First-principles data

When Tl2Cd2(SO4)3 (space group P213) is calculated with vdW-DF-cx, the B0 is 35 GPa.